Calculated properties

Compound  System  Method  Remark  eQV_zz/h at the ⁵³Cr nucleus [MHz]
α-Al2O3  chromium dopant on an aluminum site, charge +1, spin 1, about C1 symmetry, nucleus: Cr with 6 O at 1.84 to 1.96 Å, part of the defect and with the most spin  r2SCAN on HSE06 geometries  not checked against measurements  -34.0